Computed values

HSE06-D3(BJ)//r2SCAN+rVV10 gives the reaction O-H* + InMe3 → O-InMe2* + CH4 (InMe3 = trimethylindium) at a full inhibitor layer of (dimethylamino)trimethylsilane (bound by SiMe3(NMe2) + H* → SiC3H9* + C2H7N; 2.8 per nm²), less one molecule per cell, on amorphous SiO2 with 4.1 OH per nm² (1.45 nm² cell) (remark: not checked against measurements; one patch of a glass that a learned potential made; the slab has a lower form) a transition-state level, with the zero of energy at the separated reactants of 0.09 eV, an energy barrier with respect to the adsorbed state of 0.81 eV, a TS energy on the inhibited surface relative to that on the uninhibited surface, each at its best site of 0.66 eV, a final-state energy with products adsorbed, relative to reactants at infinite separation of -1.65 eV and a reaction energy including product desorption, relative to the separated reactants of -1.43 eV.
r2SCAN+rVV10 gives the reaction Ru(tmm)(CO)3 → C7H5O3Ru* + H* (by C-H scission; Ru(tmm)(CO)3 = tricarbonyl(trimethylenemethane)ruthenium) at a full inhibitor layer of 3-hexyne (bound by hexyne → C6H9* + ½ H2; 3.4 per nm²) on clean (110) surface of tungsten (1.48 nm² cell) (remark: not checked against measurements; the top may be a constrained point on the way into the layer) a transition-state level, with the zero of energy at the separated reactants of 2.75 eV, an energy barrier with respect to the adsorbed state of 3.25 eV and a TS energy on the inhibited surface relative to that on the uninhibited surface, each at its best site of 8.53 eV.
optB88-vdW//r2SCAN+rVV10 predicts that the reaction [C2H2N3]H* + Hf(NMe2)4 → [C2H2N3]Hf(NMe2)3* + HNMe2 (Hf(NMe2)4 = tetrakis(dimethylamido)hafnium) at a full inhibitor layer of 1,2,4-triazole (bound by triazole → C2H3N3*; 3.8 per nm²) on clean (0001) surface of ruthenium (1.57 nm² cell) (remark: not checked against measurements) has a transition-state level, with the zero of energy at the separated reactants of 0.08 eV, an energy barrier with respect to the adsorbed state of 1.12 eV, a final-state energy with products adsorbed, relative to reactants at infinite separation of -0.18 eV and a reaction energy including product desorption, relative to the separated reactants of -0.46 eV.
optB88-vdW//r2SCAN+rVV10 predicts that the reaction O-H* + MoCl5 → O-MoCl4* + HCl at a full inhibitor layer of acetic acid (bound by AcOH + OH* → C2H3O2* + H2O; 5.4 per nm²) on a-Al2O3 (7.2 OH/nm²) (1.11 nm² cell) (remark: not checked against measurements; a higher saddle may lie on the way; a surface atom is drawn up, over an unknown barrier; an unconfirmed saddle; one patch of a glass that a learned potential made; other bonds change too; the reference layer relaxed to a lower form; the slab has a lower form) has a transition-state level, with the zero of energy at the separated reactants of 1.49 eV, an energy barrier with respect to the adsorbed state of 2.73 eV and a TS energy on the inhibited surface relative to that on the uninhibited surface, each at its best site of 2.72 eV.
optB88-vdW//r2SCAN+rVV10 predicts that the reaction N-[C2H6ClSi]* + MoO2Cl2 → N-MoOCl2(O[C2H6ClSi])* at a full inhibitor layer of dichlorodimethylsilane (bound by SiMe2Cl2 + H* → SiC2H6Cl* + HCl; 2.6 per nm²), less one molecule per cell, on amorphous Si3N4 surface with 4.3 NH2 nm⁻² and 4.3 NH nm⁻² (1.16 nm² cell) (remark: not checked against measurements; its edge-sharing tetrahedra may be unusually reactive; one patch of a glass that a learned potential made; the slab has a lower form) has a transition-state level, with the zero of energy at the separated reactants of 1.29 eV, an energy barrier with respect to the adsorbed state of 2.55 eV and a final-state energy with products adsorbed, relative to reactants at infinite separation of -0.81 eV.
r2SCAN+rVV10 predicts that the reaction O-[C3H9Si]* + HfI4 → O-HfI3* + [C3H9Si]I at a full inhibitor layer of (dimethylamino)trimethylsilane (bound by SiMe3(NMe2) + H* → SiC3H9* + C2H7N; 2.5 per nm²) on a-HfO2 (6.7 OH/nm²) (1.19 nm² cell) (remark: not checked against measurements; from a constrained structure, not a true saddle; one patch of a glass that a learned potential made) has a transition-state level, with the zero of energy at the separated reactants of -0.10 eV and an energy barrier with respect to the adsorbed state of 0.84 eV.